According to DFT (r2SCAN), W substituting for Si at the Σ9 (221)[1-10] symmetric tilt grain boundary in fluorite CoSi2 (substituted for Si where the boundary is most open, one solute atom per 1.27 nm² of grain boundary) (remark: not checked against measurements) has an impurity segregation energy with respect to a substitutional lattice site in bulk CoSi2 (negative if bound) of -0.17 eV. At the DD-PBE0 on HSE06 geometries level, the (Ta_Zr + Y_Zr) complex in monoclinic zirconium(IV) oxide (charge -1, spin 1/2, about C1 symmetry, nucleus: Zr with 7 O at 2.01 to 2.31 Å, 3.93 Å from the atom with the most spin) (remark: hardly checked against measurements for such a metal; the isotropic part lacks core polarization) shows a Zr-91 spin-dipolar hyperfine constant A_dip (A∥ = A_iso + 2A_dip) of 1.01 MHz. At the RPBE//rev-vdW-DF2 level, CH3OH(a) → CH3(a) + OH(a), HfN(100), Hf/N termination shows a transition-state energy relative to the adsorbed reactant of 0.82 eV and an apparent activation barrier, referenced to the gas-phase reactant of 0.52 eV. According to binary-encounter-Bethe (BEB) theory on G0W0 levels//ωB97X-D3(BJ), gaseous SiF4 (name: silicon tetrafluoride) (remark: not checked against measurements) has an electron kinetic energy at the ionisation cross-section peak (E_peak) of 119 eV. At the DFT (r2SCAN) level, Os migration by the vacancy mechanism in NbN (space group P-6m2) (on N's site, paired with a vacancy of N) shows a q_Bader(Os) at the transition state of -1.38 e, a m_Os at the TS of 0.04 μB, a relaxation volume ΔV_rel at the transition state of 19.0 Å^3, a minimum Os-N distance at the transition state of 2.29 Å and a minimum Os-Nb distance at the transition state of 2.31 Å. According to hybrid DFT (HSE06), the (Ca_Al + v_Al) complex in alpha-aluminum(III) oxide (space group R-3c) (charge -3, spin 1/2, about C1 symmetry, nucleus: Al with 6 O at 1.83 to 1.97 Å, part of the defect, 3.7 Å from the atom with the most spin) (remark: the isotropic part lacks core polarization) has a smallest-magnitude principal value of the ²⁷Al hyperfine tensor of -0.34 MHz, an intermediate-magnitude principal component of A(²⁷Al) of -0.43 MHz and an aluminum-27 A-tensor principal value with the largest magnitude of 0.60 MHz. According to ωB97M-V/SMD//B3LYP-D4, the scission of the Si-N bond of Si(NH2)3-N(SiH3)2 (a Si3N4 model cluster) by NH2O⁻ in aqueous solution (with 3 extra explicit water molecules and 1 M etchant, via an associative route) (remark: this method missed its lab check; ωB97M-V's Si-N barriers are far below those from measured etch rates) has a gas-phase electronic energy component of the Gibbs free energy of activation at 25 °C of -63.0 kJ mol⁻¹, a continuum solvation correction ΔΔG_solv to the free-energy barrier at 25 °C of 50.1 kJ mol⁻¹ and a ΔH‡_thermal (25 °C, excl. ZPE) of -1.7 kJ mol⁻¹. According to r2SCAN on HSE06 geometries, the (Pt_Si + Na_i) complex in diamond cubic elemental silicon (0 charge state, S = 1/2, symmetry close to C1) (remark: the ground state is unsure) has a total sodium spin population of 0.01 electrons, a total platinum spin population of 0.20 electrons and a total silicon spin population of 0.80 electrons. At the r2SCAN on HSE06 geometries level, Co on B's site in BN (space group F-43m) (charge +1, spin 1/2, about Cs symmetry, nucleus: B with 4 N at 1.55 to 1.56 Å, 2.64 Å from the atom with the most spin, mean of 2 alike) (remark: in a test radical the isotropic part was over 25% off the all-electron value) shows an isotropic ¹¹B hyperfine coupling constant of 5.88 MHz and a b(¹¹B) (A∥ = a + 2b) of 1.27 MHz. According to RPBE//r2SCAN+rVV10, the etch step (*O)3SiF + HF(g) → (*O)2SiF2 + *OH (HF breaking the Si-O back bond) on low quartz SiO2(10-10) with 7.6 vicinal silanols per square nanometre (1.31 nm² supercell) (remark: r2SCAN+rVV10 missed its lab check on barriers; a lower path may exist) has an Ea (from the adsorbed state) of 2.07 eV, an E(TS) − E(separated reactants) of 1.78 eV and a reverse activation barrier of 1.88 eV. According to hybrid DFT (HSE06), a Si dangling bond (backed by three Si) with added SH near the interface of HfSiO4 on Si(001) (0.6 Å into the Si from interface 2, the lower (001) face of Si against HfSiO4) (remark: one site in one model; the site was built around H, so may be tight; a lower structure may be missing; its depth differs with its charge; not checked against measurements) has an Eb (positive if bound) relative to an isolated SH radical at fixed charge 0 of 2.90 eV, a binding energy (positive if bound) relative to a free SH radical, Fermi level at the VBM of Si of 2.82 eV, a binding energy of SH relative to the free radical (positive = bound), Fermi energy at the Si gap centre of 2.90 eV and a SH binding energy vs. the free radical, positive when bound, EF at the Si CBM of 2.63 eV. According to hybrid DFT (HSE06), W_C in carbon (space group Fd-3m) (charge 0, spin 1, about Td symmetry, nucleus: C with 3 C at 1.50 Å and 1 W at 1.87 Å, 1.87 Å from the atom with the most spin, mean of 4 alike) has a principal ¹³C hyperfine coupling constant of smallest magnitude of -14.5 MHz, a principal ¹³C hyperfine coupling constant of intermediate magnitude of -14.7 MHz, a ¹³C hyperfine principal value Azz (largest in magnitude) of -14.7 MHz and a core-polarization correction to the ¹³C Fermi-contact hyperfine coupling of 2.77 MHz.